{"formula": "hexagonal Ta4GaC2As", "sg": "No. 187", "xc": "DFT (r2SCAN)", "volume per atom [Å³/atom]": 14}
{"formula": "Cd2HgZnS4", "sg": "R3m", "case": "+3% uniaxial strain along [1-100], other dimensions held", "xc": "PET-OMat-S (machine-learned potential)", "E_strained − E_unstrained [meV/atom]": 5.561, "uniaxial tensile stress (negative in compression) [GPa]": 2.342}
{"formula": "trigonal In2Ga2As3Sb", "sg": "No. 156", "case": "at 1.5 GPa", "xc": "hybrid DFT (HSE06)", "calculated band-gap energy [eV]": 0.0}
{"formula": "rhombohedral Sn3AsO4F3", "sg": "No. 146", "xc": "DFT-PBEsol", "remark": "doubtful: two programs disagree under PBEsol", "calculated band-gap energy [eV]": 3.4}
{"formula": "rhombohedral ScBiSb2Te6", "sg": "No. 160", "xc": "rVV10", "electron band mass [m_e]": 0.28}
{"formula": "monoclinic Ba2MgIn3", "sg": "No. 8", "case": "at 1 GPa", "xc": "DFT (r2SCAN)", "remark": "without LO-TO splitting", "highest phonon wavenumber at q = 0 (without LO–TO splitting) [1/cm]": 222}
{"formula": "tetragonal Ti4P5", "sg": "No. 87", "xc": "DFT (LDA)", "volume per atom [Å³/atom]": 16}
{"formula": "Ag2HgSnS4", "sg": "I-42m", "case": "-0.5% uniaxial strain along [001]", "xc": "DFT (r2SCAN)", "volume per atom [Å³/atom]": 25}